Simulation summary

Crystal	Symmetry	Method	Result
tetragonal Sr2IrAu3Ga4	P-4m2	r2SCAN	imaginary part of the interband dielectric function at 0.5 eV 87; imaginary part of the interband dielectric function at 0.75 eV 55; imaginary part of the interband dielectric function at 1 eV 48; imaginary part of the interband dielectric function at 1.25 eV 32; imaginary part of the interband dielectric function at 1.5 eV 26; imaginary part of the interband dielectric function at 2 eV 14
orthorhombic FePt2	Cmcm	r2SCAN	imaginary part of the interband dielectric function at 0.5 eV 52; imaginary part of the interband dielectric function at 0.75 eV 48; imaginary part of the interband dielectric function at 1 eV 47; imaginary part of the interband dielectric function at 1.25 eV 40; imaginary part of the interband dielectric function at 1.5 eV 38; imaginary part of the interband dielectric function at 2 eV 30
monoclinic La8Ag2Sn	C2/m	r2SCAN	imaginary part of the interband dielectric function at 0.5 eV 89; imaginary part of the interband dielectric function at 0.75 eV 62; imaginary part of the interband dielectric function at 1 eV 48; imaginary part of the interband dielectric function at 1.25 eV 42; imaginary part of the interband dielectric function at 1.5 eV 32; imaginary part of the interband dielectric function at 2 eV 18
tetragonal Zr3Bi	P4/mmm	r2SCAN	imaginary part of the interband dielectric function at 3 eV 14; imaginary part of the interband dielectric function at 5 eV 14
orthorhombic MgZnAl	Imma	r2SCAN	imaginary part of the interband dielectric function at 0.5 eV 158; imaginary part of the interband dielectric function at 0.75 eV 127; imaginary part of the interband dielectric function at 1 eV 58; imaginary part of the interband dielectric function at 1.25 eV 37; imaginary part of the interband dielectric function at 1.5 eV 32; imaginary part of the interband dielectric function at 2 eV 22
trigonal SrYPt2Ga2	P-3m1	r2SCAN	imaginary part of the interband dielectric function at 0.5 eV 47; imaginary part of the interband dielectric function at 0.75 eV 28; imaginary part of the interband dielectric function at 1 eV 21; imaginary part of the interband dielectric function at 1.25 eV 20; imaginary part of the interband dielectric function at 1.5 eV 17; imaginary part of the interband dielectric function at 2 eV 9.6
La4Zn3Si	P4/mmm	r2SCAN	imaginary part of the interband dielectric function at 3 eV 11; imaginary part of the interband dielectric function at 5 eV 5.5
orthorhombic Y2CoPdAl4	Amm2	r2SCAN	imaginary part of the interband dielectric function at 3 eV 11; imaginary part of the interband dielectric function at 5 eV 7.8
orthorhombic ZrTi2Ge	Cmcm	r2SCAN	imaginary part of the interband dielectric function at 3 eV 15; imaginary part of the interband dielectric function at 5 eV 9.1
Ca2AgGa7	P-4m2	r2SCAN	imaginary part of the interband dielectric function at 3 eV 19; imaginary part of the interband dielectric function at 5 eV 6.0
RuPt3	P4/mmm	r2SCAN	imaginary part of the interband dielectric function at 0.5 eV 204; imaginary part of the interband dielectric function at 0.75 eV 129; imaginary part of the interband dielectric function at 1 eV 96; imaginary part of the interband dielectric function at 1.25 eV 56; imaginary part of the interband dielectric function at 1.5 eV 38; imaginary part of the interband dielectric function at 2 eV 25
monoclinic Sr2GaSnP	P21/m	r²SCAN+rVV10	imaginary part of the interband dielectric function at 0.5 eV 0.01; imaginary part of the interband dielectric function at 0.75 eV 2.9; imaginary part of the interband dielectric function at 1 eV 12; imaginary part of the interband dielectric function at 1.25 eV 13; imaginary part of the interband dielectric function at 1.5 eV 13; imaginary part of the interband dielectric function at 2 eV 9.9
hexagonal Ti5Sn3Si	P63/mcm	r2SCAN	imaginary part of the interband dielectric function at 0.5 eV 47; imaginary part of the interband dielectric function at 0.75 eV 31; imaginary part of the interband dielectric function at 1 eV 25; imaginary part of the interband dielectric function at 1.25 eV 29; imaginary part of the interband dielectric function at 1.5 eV 26; imaginary part of the interband dielectric function at 2 eV 18
hexagonal ScNi2B	P6222	r2SCAN	imaginary part of the interband dielectric function at 3 eV 16; imaginary part of the interband dielectric function at 5 eV 10
tetragonal Sr2PdCu3Ge4	P-4m2	r2SCAN	imaginary part of the interband dielectric function at 3 eV 6.6; imaginary part of the interband dielectric function at 5 eV 7.2
orthorhombic YZn3	Cmcm	r2SCAN	imaginary part of the interband dielectric function at 3 eV 14; imaginary part of the interband dielectric function at 5 eV 7.2
orthorhombic WIr2Zn2	Cmmm	r2SCAN	imaginary part of the interband dielectric function at 3 eV 20; imaginary part of the interband dielectric function at 5 eV 12
cubic Fe2GaSi	Pm-3m	r2SCAN	imaginary part of the interband dielectric function at 0.5 eV 13; imaginary part of the interband dielectric function at 0.75 eV 7.6; imaginary part of the interband dielectric function at 1 eV 5.6; imaginary part of the interband dielectric function at 1.25 eV 6.7; imaginary part of the interband dielectric function at 1.5 eV 12; imaginary part of the interband dielectric function at 2 eV 22
orthorhombic LaCu3Al2	Cmmm	r2SCAN	imaginary part of the interband dielectric function at 3 eV 12; imaginary part of the interband dielectric function at 5 eV 9.3
tetragonal Mo2Ni6Cu	P42/mnm	r2SCAN	imaginary part of the interband dielectric function at 3 eV 27; imaginary part of the interband dielectric function at 5 eV 6.7
monoclinic Zn8Ga2Al	C2/m	r2SCAN	imaginary part of the interband dielectric function at 3 eV 15; imaginary part of the interband dielectric function at 5 eV 2.1
YZrP	I4/mmm	r2SCAN	imaginary part of the interband dielectric function at 3 eV 11; imaginary part of the interband dielectric function at 5 eV 9.7
tetragonal Ba2Ag3SnBi4	P-4m2	r²SCAN+rVV10	imaginary part of the interband dielectric function at 3 eV 13; imaginary part of the interband dielectric function at 5 eV 5.9
AgZn5Al4	C2/m	r2SCAN	imaginary part of the interband dielectric function at 3 eV 13; imaginary part of the interband dielectric function at 5 eV 2.0